Relaxed structures from a DFT study of these cases:
- solid Mo(C11H19N2)2(NtBu)Cl2 (C11H19N2 has SMILES CC(C)(C)c1cc(C(C)(C)C)[n-]n1); molecular crystal, an ordered model of a disordered crystal
- gaseous Mo(C11H19N2)2(NtBu)Cl2 (C11H19N2 has SMILES CC(C)(C)c1cc(C(C)(C)C)[n-]n1); an ordered model of a disordered crystal

They can include metastable forms, forms that only their symmetry keeps from distorting, and reference structures, such as a clean host or a free molecule. Many lattices were held, and may come from another functional.

The crystal (MoC26H47N5Cl2), relaxed in rev-vdW-DF2 with the lattice free:
{"group": "P2_1/c", "cell": {"a": 10.289, "b": 17.081, "c": 17.241, "beta": 94.99}, "sites": [["C", "4e", 0.0378, 0.6479, 0.4312], ["C", "4e", 0.0475, 0.5515, 0.7558], ["C", "4e", 0.1329, 0.7127, 0.4619], ["C", "4e", 0.1381, 0.7211, 0.9016], ["C", "4e", 0.1819, 0.5613, 0.7245], ["C", "4e", 0.1826, 0.5206, 0.6446], ["C", "4e", 0.203, 0.05, 0.9265], ["C", "4e", 0.2038, 0.1114, 0.6008], ["C", "4e", 0.2136, 0.647, 0.716], ["C", "4e", 0.2702, 0.6801, 0.485], ["C", "4e", 0.275, 0.1889, 0.9359], ["C", "4e", 0.2775, 0.1916, 0.4933], ["C", "4e", 0.2855, 0.5224, 0.7814], ["C", "4e", 0.2939, 0.0461, 0.4862], ["C", "4e", 0.2945, 0.1184, 0.8128], ["C", "4e", 0.3034, 0.11, 0.9022], ["C", "4e", 0.305, 0.118, 0.5402], ["C", "4e", 0.3124, 0.7344, 0.2157], ["C", "4e", 0.3321, 0.6866, 0.7362], ["C", "4e", 0.3333, 0.5943, 0.2547], ["C", "4e", 0.3508, 0.2392, 0.9864], ["C", "4e", 0.4032, 0.6649, 0.2217], ["C", "4e", 0.4411, 0.083, 0.9313], ["C", "4e", 0.4418, 0.6443, 0.1397], ["C", "4e", 0.4427, 0.1218, 0.582], ["C", "4e", 0.4737, 0.1836, 0.2246], ["Cl", "4e", 0.0692, 0.5874, 0.0868], ["Cl", "4e", 0.0881, 0.1767, 0.2704], ["H", "4e", 0.0231, 0.0111, 0.2594], ["H", "4e", 0.0286, 0.0812, 0.782], ["H", "4e", 0.0368, 0.5996, 0.4734], ["H", "4e", 0.0396, 0.6993, 0.8838], ["H", "4e", 0.0473, 0.5767, 0.8146], ["H", "4e", 0.0616, 0.1716, 0.0799], ["H", "4e", 0.0676, 0.6254, 0.3756], ["H", "4e", 0.1028, 0.0689, 0.9081], ["H", "4e", 0.1048, 0.1051, 0.5715], ["H", "4e", 0.1101, 0.5469, 0.6014], ["H", "4e", 0.1591, 0.042, 0.1505], ["H", "4e", 0.1801, 0.7444, 0.8498], ["H", "4e", 0.1965, 0.0425, 0.4545], ["H", "4e", 0.199, 0.6722, 0.9256], ["H", "4e", 0.203, 0.1468, 0.7903], ["H", "4e", 0.2062, 0.1635, 0.6387], ["H", "4e", 0.2112, 0.0426, 0.9903], ["H", "4e", 0.219, 0.5072, 0.3995], ["H", "4e", 0.2239, 0.0592, 0.6376], ["H", "4e", 0.2453, 0.578, 0.2173], ["H", "4e", 0.2592, 0.0394, 0.2896], ["H", "4e", 0.2664, 0.633, 0.5283], ["H", "4e", 0.2796, 0.5254, 0.6222], ["H", "4e", 0.2912, 0.5514, 0.8387], ["H", "4e", 0.3006, 0.0608, 0.7849], ["H", "4e", 0.3038, 0.6071, 0.3134], ["H", "4e", 0.3102, 0.5078, 0.021], ["H", "4e", 0.3118, 0.6563, 0.4331], ["H", "4e", 0.3343, 0.7269, 0.51], ["H", "4e", 0.3546, 0.6314, 0.1], ["H", "4e", 0.3673, 0.0487, 0.4434], ["H", "4e", 0.3754, 0.155, 0.7956], ["H", "4e", 0.383, 0.5246, 0.7594], ["H", "4e", 0.4006, 0.544, 0.2592], ["H", "4e", 0.409, 0.1321, 0.2198], ["H", "4e", 0.4169, 0.2318, 0.2472], ["H", "4e", 0.421, 0.6607, 0.7636], ["H", "4e", 0.4474, 0.2271, 0.0143], ["H", "4e", 0.453, 0.0781, 0.9953], ["H", "4e", 0.4533, 0.1725, 0.6215], ["H", "4e", 0.4602, 0.0249, 0.9068], ["H", "4e", 0.4616, 0.0683, 0.6168], ["H", "4e", 0.482, 0.6258, 0.9597], ["H", "4e", 0.4848, 0.6238, 0.5873], ["H", "4e", 0.4947, 0.0922, 0.3571], ["H", "4e", 0.4964, 0.6926, 0.1154], ["H", "4e", 0.4987, 0.1992, 0.1656], ["Mo", "4e", 0.0184, 0.7185, 0.1115], ["N", "4e", 0.0854, 0.7452, 0.5304], ["N", "4e", 0.1269, 0.7017, 0.6873], ["N", "4e", 0.1629, 0.2273, 0.9149], ["N", "4e", 0.1652, 0.2019, 0.4484], ["N", "4e", 0.1866, 0.7281, 0.1871]]}

A free molecule (26 C, 2 Cl, 47 H, 1 Mo and 5 N atoms), relaxed in rev-vdW-DF2:
81
pbc="F F F"
H 2.806 -4.109 0.976
H -3.876 3.017 0.616
H 2.982 1.018 -2.733
H 3.123 2.801 -2.829
H 1.637 1.981 -3.4
H 0.252 3.475 -1.855
H 1.723 4.277 -1.225
H 0.576 3.491 -0.099
H 2.491 2.086 0.856
H 3.661 2.808 -0.289
H 3.447 1.032 -0.224
H 4.247 -4.39 -1.345
H 3.515 -5.337 -2.667
H 2.91 -5.525 -1.006
H 2.126 -1.91 -3.285
H 3.058 -3.256 -3.997
H 3.785 -2.252 -2.711
H 0.542 -4.991 -1.778
H 0.213 -3.518 -2.72
H 1.151 -4.853 -3.454
H 2.584 -2.84 4.668
H 3.674 -2.622 3.272
H 2.555 -4.013 3.334
H 2.747 -0.255 3.033
H 1.619 -0.521 4.395
H 1 0.006 2.809
H -0.614 -2.1 2.765
H 0.037 -2.476 4.394
H 0.094 -3.692 3.084
H -2.258 3.44 -2.934
H -3.157 2.604 -4.231
H -1.801 1.777 -3.416
H -3.339 -0.189 -2.847
H -4.688 0.646 -3.673
H -4.869 0.098 -1.981
H -5.535 2.482 -1.309
H -5.333 2.998 -3.002
H -4.462 3.855 -1.707
H -2.851 3.98 2.68
H -2.677 3.222 4.281
H -3.911 2.62 3.147
H 0.311 1.973 2.353
H -0.193 2.791 3.857
H -0.398 3.607 2.282
H -2.959 0.283 3.398
H -1.707 0.886 4.524
H -1.245 -0.037 3.067
Cl -1.644 -2.171 -0.193
Cl -0.493 -0.758 -3.054
N 0.923 1.018 -1.043
C 2.263 -3.242 0.611
C -3.117 2.287 0.352
C 1.994 -2.927 -0.733
C 1.692 -2.222 1.394
C -2.92 1.703 -0.914
C -2.141 1.744 1.212
N 1.352 -1.743 -0.726
N 1.17 -1.315 0.537
N -1.89 0.848 -0.776
N -1.426 0.861 0.482
C 2.431 1.966 -2.641
C 1.042 3.422 -1.092
C 2.927 1.999 -0.15
C 3.299 -4.796 -1.733
C 2.847 -2.711 -3.063
C 0.964 -4.297 -2.521
C 2.665 -2.944 3.575
C 1.746 -0.628 3.306
C 0.188 -2.619 3.311
C -2.648 2.463 -3.263
C -4.164 0.526 -2.711
C -4.808 2.865 -2.043
C -2.888 3.021 3.219
C -0.449 2.634 2.797
C -1.946 0.71 3.462
C 1.831 2.105 -1.228
C 2.281 -3.68 -2.007
C 1.58 -2.099 2.892
C -3.636 1.891 -2.226
C -1.859 2.025 2.667
Mo -0.162 -0.305 -0.772

A free molecule (26 C, 2 Cl, 47 H, 1 Mo and 5 N atoms), relaxed in rev-vdW-DF2:
81
pbc="F F F"
H -4.052 -2.761 -0.132
H 3.002 3.79 1.594
H 2.047 -2.34 1.045
H 3.264 -1.405 0.132
H 3.241 -3.192 0.02
H 0.083 -3.433 -0.188
H 1.252 -4.353 -1.185
H -0.002 -3.344 -1.968
H 1.747 -2.025 -3.274
H 3.028 -3.054 -2.56
H 3.118 -1.271 -2.416
H -4.432 -3.336 -2.537
H -5.063 -2.346 -3.875
H -5.464 -1.918 -2.193
H -2.066 -3.013 -3.42
H -1.434 -1.364 -3.721
H -2.711 -2.039 -4.769
H -4.567 0.452 -2.626
H -2.915 0.676 -3.255
H -4.183 -0.02 -4.307
H -2.643 -4.098 1.888
H -4.158 -3.207 2.209
H -3.04 -3.564 3.544
H -0.406 -2.942 2.195
H -0.851 -2.295 3.798
H -0.323 -1.19 2.504
H -2.584 0.131 2.897
H -3.016 -1.075 4.145
H -4.116 -0.762 2.772
H 4.294 2.04 -2.074
H 3.834 3.191 -3.359
H 2.697 1.908 -2.865
H 0.889 3.673 -2.416
H 2.038 4.942 -2.934
H 1.24 5.044 -1.337
H 4.321 5.125 -1.836
H 4.781 4.03 -0.505
H 3.528 5.279 -0.252
H 3.144 2.904 3.918
H 1.839 2.693 5.11
H 1.636 3.852 3.773
H 1.646 -0.424 3.004
H 1.828 0.186 4.673
H 3.139 0.419 3.481
H -0.581 0.98 2.788
H -0.543 2.705 3.179
H -0.326 1.494 4.481
Cl -1.359 2.421 -0.235
Cl -0.029 1.031 -3.031
N 0.889 -1.017 -0.982
C -3.26 -2.026 -0.228
C 2.449 2.994 1.106
C -2.893 -1.338 -1.399
C -2.395 -1.585 0.795
C 2.34 2.776 -0.28
C 1.692 1.992 1.738
N -1.888 -0.51 -1.052
N -1.589 -0.647 0.249
N 1.608 1.656 -0.435
N 1.219 1.18 0.764
C 2.613 -2.291 0.103
C 0.682 -3.414 -1.11
C 2.437 -2.134 -2.425
C -4.669 -2.306 -2.848
C -2.338 -1.991 -3.733
C -3.794 0.014 -3.276
C -3.094 -3.285 2.48
C -0.897 -2.103 2.714
C -3.059 -0.846 3.068
C 3.456 2.615 -2.5
C 1.681 4.354 -2.073
C 3.935 4.556 -0.976
C 2.051 2.869 4.044
C 2.046 0.399 3.613
C -0.098 1.729 3.429
C 1.655 -2.218 -1.1
C -3.425 -1.407 -2.808
C -2.357 -1.956 2.257
C 2.857 3.571 -1.452
C 1.424 1.749 3.201
Mo -0.05 0.423 -0.764
